Simulation summary

- bare Ru(0001) surface, reaction [C6H17N2Si]* + Ru(EtCp)(NC4H4) → EtCp* + [C6H17N2Si]Ru(NC4H4)* (Ru(EtCp)(NC4H4) = (ethylcyclopentadienyl)(pyrrolyl)ruthenium) at a full inhibitor layer of bis(dimethylamino)dimethylsilane (bound by SiMe2(NMe2)2 → SiC6H17N2* + ½ H2; 1.9 per nm²), 1.57 nm² cell, gas at 10 Pa: transition-state theory on r²SCAN+rVV10 (remark: not checked against measurements; from a constrained structure, not a true saddle; the final products' energy is unknown; with estimated vibrations) log10 of the net rate per site in s⁻¹ at 150 °C, for this reaction in the absence of competing ones -42.3, log10 of the net rate per site in s⁻¹ at 250 °C, for this reaction in the absence of competing ones -34.5, log10 of the net rate per site in s⁻¹ at 350 °C, for this reaction in the absence of competing ones -29.2